Calculated properties

1. TiNi2 (Fd-3m), +1.6% uniaxial strain along [001]: GGA-PBEsol (remark: without LO-TO splitting) highest phonon wavenumber at q = 0 (without LO–TO splitting) 416 1/cm
2. Nb3CrMo4 (P4/mmm, No. 123), cell parameters taken from Nb3TiMo4: PET-OMat-S (machine-learned potential) (remark: without LO-TO splitting) highest phonon wavenumber at q = 0 (without LO–TO splitting) 277 1/cm
3. ordered TiVGe0.5Si0.5 (P4mm, No. 99): GGA-PBEsol (remark: without LO-TO splitting) highest phonon wavenumber at q = 0 (without LO–TO splitting) 403 1/cm
4. TaB (Cmcm, No. 63), +4.5% [100]/[010] shear strain: MACE-MPA-0 (machine-learned potential) (remark: without LO-TO splitting) highest phonon wavenumber at q = 0 (without LO–TO splitting) 593 1/cm
5. Cd4Zn3S5Te2 (R3m), +1% biaxial strain in the (0001) plane: PET-OMat-S+D3(BJ) (machine-learned potential) (remark: without LO-TO splitting) highest phonon wavenumber at q = 0 (without LO–TO splitting) 319 1/cm
6. AgInTe2O8 (C2/m, No. 12): r²SCAN (remark: without LO-TO splitting) highest phonon wavenumber at q = 0 (without LO–TO splitting) 842 1/cm
7. YMgLa2 (Fm-3m, No. 225): HSE (remark: without LO-TO splitting) highest phonon wavenumber at q = 0 (without LO–TO splitting) 178 1/cm
8. Ga3AlAs2Sb2 (Pmm2): LDA (remark: without LO-TO splitting) highest phonon wavenumber at q = 0 (without LO–TO splitting) 358 1/cm